When USi3 (Pm-3m) is measured, a = 4.035 Å (Cu3Au type). With vdW-DF-cx, we obtain for USi₃ (uranium trisilicide) [Pm3̄m] an a of 4.005 Å.

Measurements on ErAu (Pm-3m) find a = 3.535 Å (CsCl type, 298 K). Calculations on ErAu [Pm-3m] with PBE+D3 yield an a of 3.523 Å.